| formula | case | method | remark | result |
|---|---|---|---|---|
| a-Si₃N₄ with an areal density of 4.3 per nm² for NH₂ and 4.3 per nm² for NH | reaction N-H* + HfCl4 → N-HfCl3* + HCl at a full inhibitor layer of (3-aminopropyl)triethoxysilane (bound by APTES → SiC9H22NO3* + H*; 1.7 per nm²), less one molecule per cell,, A = 1.16 nm², P = 10 Pa | transition-state theory on optB88-vdW//r2SCAN+rVV10 | not checked against measurements; an unconfirmed saddle; its edge-sharing tetrahedra may be unusually reactive; one patch of a glass that a learned potential made; the slab has a lower form; with estimated vibrations | Arrhenius activation energy referenced to the adsorbed state at 250 °C 0.63 eV; decadic logarithm of the rate coefficient in s⁻¹ for reaction out of the adsorbed state at 250 °C 7.1; log10 of the reverse rate constant in s⁻¹ at 250 °C 12.1; log10 of the reaction probability per surface collision at 250 °C 0.0 |
| bare TiN(100) | reaction Ru(EtCp)(NC4H4) → C11H12NRu* + H* (by C-H scission, with the H going to the surface's N; Ru(EtCp)(NC4H4) = (ethylcyclopentadienyl)(pyrrolyl)ruthenium), 1.16 nm² cell, gas at 10 Pa | transition-state theory on optB88-vdW//r2SCAN+rVV10 | r2SCAN+rVV10 missed its lab check on sticking probabilities; a lower, reacted state exists; crowded by its periodic images; with estimated vibrations | decadic logarithm of the rate coefficient in s⁻¹ for reaction out of the adsorbed state at 250 °C 4.2 |
| Si₀.₅Ge₀.₅(100)-(2×1) with the dangling bond of each dimer atom saturated by one H | reaction Si-H* + SiCl4 → Si-Cl* + SiHCl3, A = 1.22 nm², P = 10 Pa | transition-state theory on HSE06-D3(BJ)//r2SCAN+rVV10 | r2SCAN+rVV10 missed its lab check on sticking probabilities; one random arrangement of the alloy; with estimated vibrations | decadic logarithm of the rate coefficient in s⁻¹ for reaction out of the adsorbed state at 250 °C -2.5 |
| bare (110) face of molybdenum | reaction MoO2Cl2 → MoOCl2* + O* at a full inhibitor layer of pinacolborane (bound by HBpin → BC6H12O2* + ½ H2; 2.6 per nm²), A = 1.54 nm², P = 10 Pa | transition-state theory on optB88-vdW//r2SCAN+rVV10 | not checked against measurements; from a constrained structure, not a true saddle; its electronic state is in doubt; the adsorbed precursor is ionized, so this holds only at about one per cell; the top may be a constrained point on the way into the layer; with estimated vibrations | decadic logarithm of the rate coefficient in s⁻¹ for reaction out of the adsorbed state at 400 °C -1.6 |